DFT results

Q: What does r2SCAN meta-GGA give for the point defect Ga(Si) in Fe2La2GeSi [No. 99] (1 out of 4)?
A: The substitution energy E_sub is 0.99 eV.

Task: estimate the PET-MAD-S 1.6+D3(BJ) (machine-learned potential) result for the point defect Si(P) in GaInPSb [No. 156] (1 out of 9).
Answer: substitution energy E_sub 1.26 eV

Q: What does r2SCAN+rVV10 give for Au substituting for Cu in TiCuAl [I4mm] (1 in 9)?
A: The substitution energy E_sub is -0.38 eV.

Q: What does DFT (PBEsol) give for Cd substituting for Ag in Ag3SO4F [P-43m] (1 in 12) (remark: doubtful)?
A: The substitution energy E_sub is -1.16 eV.